We ran GGA-PBEsol on La2SSe2 (P-3m1) (remark: doubtful: it relaxed to a cell whose proportions differ from the given one's by over 8%) and found that its hole conductivity effective mass (directional harmonic mean) is 0.585 m_0, its Hill shear modulus is 11.99 GPa, its VRH-averaged elastic modulus E is 33.65 GPa, its C11 is 85.77 GPa and its C12 is 63.39 GPa. When L10 AuCu (P4/mmm) is calculated with GGA-PBEsol, the Debye temperature from elastic constants is 219.0 K. When chalcopyrite lithium indium telluride is calculated with PET-OMAD-S (machine-learned potential), the C44 is 16.00 GPa, the highest Gamma-point phonon wavenumber of the calculated cell is 330.6 cm-1, the Poisson's ratio (Hill) is 0.307, the longitudinal wave speed cL in a polycrystal is 2.974 km/s, the aggregate shear-wave velocity VS is 1.571 km/s and the Debye temperature from elastic constants is 164.0 K. We ran GGA-PBEsol on BGaInP3 (Imm2) and found that its aggregate shear-wave velocity VS is 3.484 km/s and its Debye temperature from elastic constants is 436.6 K.